Simulation summary

hybrid DFT (HSE06) predicts that S replacing P in Zn7P10 (No. 43) (site multiplicity 16, Wyckoff letter b, coordinates 0.08, 0.25, 0.21) (remark: further charges may be stable) has a (+/0) level relative to the valence band maximum of 2.10 eV and a donor ionization energy (+/0) of 0.02 eV. DFT (r2SCAN) gives marcasite-type cobalt diselenide (110) (outermost layer Se, subsurface Se and, on the other side, outermost layer Se, subsurface 2 Co) a mean surface energy γ of 0.61 J/m2 and an azimuthally averaged mean surface stress (tensile > 0) of 2.6 N/m. r²SCAN+rVV10 with HSE06 band edges predicts that Fe replacing Ga in CuAu-I ordered InGaAs2 (growth conditions giving the lowest defect formation energy) has an E_form (EF at midgap) of 0.90 eV. r²SCAN with HSE06 band edges predicts that Se replacing P in B6P (boron subphosphide) (No. 166) (remark: further charges may be stable) has a 300 K emission peak width (FWHM) for capture of a VBM hole by the 0 charge state of 0.38 eV. r²SCAN with HSE06 band edges gives C on Sb's site in Y3Au3Sb4 (I-43d) (in the growth that favours it most) (remark: further charges may be stable) an E_form (EF at midgap) of 4.13 eV. r²SCAN with HSE06 band edges gives an Al antisite on the Si site in NaAlSiO4 (No. 29) (4a site, fractional coordinates 0.22, 0.05, 0.37, growth limit where the defect forms most readily) an E_form (EF at midgap) of 0.78 eV. r²SCAN+rVV10 with HSE06 band edges gives a vacancy on the Te sublattice in Pb2Te3 (No. 15) (8f site at (0.17, 0.4, 0.43)) (remark: further charges may be stable) a (0/2−) level relative to the valence band maximum of 0.78 eV and a (0/2−) level's depth below the conduction band minimum of 0.04 eV. DFT (r2SCAN) predicts that Mn migration by the interstitial mechanism in La2O3 (P-3m1) (hexagonal, charge +3, unpaired electrons: 4) (remark: The lowest form's or the saddle's largest moves, in the smaller cell and then in HSE06, add up to over 0.8 Å, so HSE06's value is less sure) has a migration barrier within the (0 0 1) plane of 1.14 eV and an upper limit on E_mig for 3D diffusion of 2.19 eV. r²SCAN+rVV10 predicts that Eu3Bi2S4F4 (101) (No. 139) (outermost layer F, subsurface Eu and S) has a μ_loc (topmost Eu atoms) of 6.62 μB. DFT (r2SCAN) predicts that ScHfGe2 (001) (No. 38) (outermost layer Ge, subsurface Hf and, on the other side, outermost layer Ge, subsurface Sc) has a mean surface energy γ of 1.19 J/m2 and an azimuthally averaged mean surface stress (tensile > 0) of 2.2 N/m. r²SCAN+rVV10 predicts that BaSr3Ir (No. 4) has a density of states at the Fermi level with spin-orbit coupling of 0.62 per eV per atom. r²SCAN+U gives ZrVO4 (001) (No. 13) (outermost layer O, subsurface O and ZrV) a displacement of surface oxygen atoms away from the middle of the slab of -0.06 angstrom.